{"compound": "clean β2(2×4)-reconstructed GaAs(001)", "system": "neutral Te atom on As's site, 2.55 nm² supercell", "method": "rev-vdW-DF2//r2SCAN+rVV10", "remark": "r2SCAN+rVV10 missed its lab check; the reference has a trapped carrier, so it depends on that one's depth", "E_seg, 7th atomic layer → surface layer, negative if favorable [eV]": -0.76, "segregation energy from the seventh atomic layer to the third atomic layer (a fourfold site) (negative if favourable) [eV]": -0.28, "segregation energy from the seventh atomic layer to the third atomic layer (a threefold site next to one anion) (negative if favourable) [eV]": -0.61, "segregation energy from the seventh atomic layer to the fifth atomic layer, negative if favourable [eV]": -0.20}